{"formula": "rhombohedral K2BaMoWO8", "sg": "#160", "xc": "CHGNet 0.3.0 (machine-learned potential)", "remark": "doubtful: the cell and its end members may not have kept one structure", "mixing enthalpy with respect to R-3m K2BaMo2O8 and R-3m K2BaW2O8 [meV per atom]": -0.863}